DFT results

r²SCAN predicts that a C dangling bond back-bonded to three Si atoms near the interface of SiO2 on the polar faces of 4H-SiC (model 2) (0.8 Å into the 4H-SiC from interface 2, the C face, (000-1), of 4H-SiC against SiO2, total charge 0, reaction: C• + H2 → C-H + H) (remark: one path at one site in one model; the same calculation in HSE06 missed its lab check) has a formation energy of the initial state from the neutral dangling bond and gas-phase H2 of 0.08 eV, a transition-state energy relative to the isolated neutral dangling bond and gas-phase H2 of 0.89 eV, a formation energy of the final state from the neutral dangling bond and gas-phase H2 of 0.28 eV and an E(separated products) − E(separated reactants) of 0.35 eV.